Calculations on BBr3Rb in Pnnm, no. 58 with r2SCAN+rVV10 yield an energy offset between the first and second valence bands of 0.00 eV.
Calculations on P6Si4Sr3 in P2_1/m, no. 11 with DFT-r2SCAN yield an energy offset between the first and second valence bands of 0.13 eV.
With r2SCAN+rVV10, we obtain for K2NaSb in P6_3/mmc, no. 194 an energy offset between the first and second valence bands of 0.00 eV.
With r2SCAN+rVV10, we obtain for C10H12ClNO in P-1, no. 2 an energy offset between the first and second valence bands of 0.06 eV.
With DFT-r2SCAN, we obtain for F4InZn in P1, no. 1 an energy offset between the first and second valence bands of 1.68 eV.
With DFT-r2SCAN, we obtain for F8PbSr3 in I4/mmm, no. 139 an energy offset between the first and second valence bands of 1.59 eV.
Calculations on Cs2F12NaSc3 in R-3m, no. 166 with DFT-r2SCAN yield an energy offset between the first and second valence bands of 0.00 eV.
With r2SCAN+rVV10, we obtain for Ba5GeSb2 in Pnma, no. 62 an energy offset between the first and second valence bands of 0.00 eV.